According to rev-vdW-DF2//r2SCAN+rVV10, the ligand transfer F* + SiHCl(CH3)2 → Cl* + SiHF(CH3)2, which hands Cl to the added Zr atom (originally bonded to 6 F) on β-ZrF4(100) with one added ZrF4 unit (1.54 nm² cell) (remark: not checked against measurements) has an adsorption energy E_ads prior to reaction, with negative values for exothermic adsorption of -0.56 eV, an overall reaction energy, separated reactants to separated products of -0.06 eV, an energy of reaction from the isolated reactants to the adsorbed products, without desorption of -0.74 eV and an energy to desorb the gaseous product of 0.68 eV.
At the PBEsol on HSE06 geometries level, the Ga_Si defect in alpha-quartz silica (charge +1, spin 1, about C1 symmetry, nucleus: Si with 4 O at 1.58 to 1.69 Å, 1.69 Å from the atom with the most spin, the higher in isotropic coupling's size of 2 such) (remark: HSE06, which gave the structure, may spread the hole too far; the isotropic part lacks core polarization) shows a ²⁹Si a_iso of 11.5 MHz and an anisotropic ²⁹Si hyperfine constant b (A∥ = a + 2b) of -0.23 MHz.
According to HSE06-D3(BJ)//r2SCAN+rVV10, the reaction C3H9OSi* + H* → C3H10OSi at a full inhibitor layer of (dimethylamino)trimethylsilane (bound by SiMe3(NMe2) + H* → SiC3H9* + C2H7N; 2.0 per nm²) on β-Si3N4(0001) with 6.0 OH/nm² and 6.0 NH/nm² (1.50 nm² cell) (remark: r2SCAN+rVV10 missed its lab check on layers' densities and losses; the product isn't quite the equation's; the slab has a lower form) has a reaction energy with products at infinite separation of 4.49 eV.
According to ωB97M-V/SMD//B3LYP-D4, Si–O bond cleavage in Si(OH)3-OSiH3 (SiO2 cluster model) by acetic acid in aqueous solution (3 further explicit waters, etchant at 1 mol/L, associative path) (remark: this method missed its lab check; in ωB97M-V/SMD it lies below a neighboring minimum, so is no barrier from that side) has a Gibbs free energy of TS2 (Si–O bond cleavage with H transfer) relative to the separated reactants at 25 °C of 71.9 kJ/mol.